Simulation summary

When F in an interstitial position paired with a substitutional Zn impurity in elemental silicon-I (charge 0, spin 1/2, about Cs symmetry, nucleus: Si with 3 Si at 2.32 to 2.34 Å and 1 Zn at 2.51 Å, with the most spin) is calculated with PBEsol on HSE06 geometries (remark: the isotropic part lacks core polarization), the isotropic ²⁹Si hyperfine coupling a is -54.7 MHz and the axial ²⁹Si hyperfine coupling b (A∥ = a + 2b) is -26.6 MHz.
We ran DD-PBE0 on HSE06 geometries on the Si vacancy paired with a Ti-for-Si substitution in 4H-carborundum (4H polytype, charge -3, spin 1/2, on the hexagonal site of Si and the quasi-cubic site of Si, about C1 symmetry, nucleus: Si with 4 C at 1.83 to 1.91 Å, 1.83 Å from the atom with the most spin, the higher in isotropic coupling's size of 2 such) (remark: the isotropic part lacks core polarization) and found that its isotropic ²⁹Si hyperfine coupling a is 29.9 MHz and its axial ²⁹Si hyperfine coupling b (A∥ = a + 2b) is 0.77 MHz.